HSE06 run on Ga dangling bond (backed by two As and one O) with added F near the interface of Al2O3 on Ga-terminated GaAs(001), 0.5 Å into the GaAs from interface 2, the lower cation-terminated (001) face of GaAs against Al2O3 (remark: one site in one model; shallow levels aren't counted; a lower structure may be missing) finished: stable charge state q for EF anywhere in the GaAs band gap = 0.00 e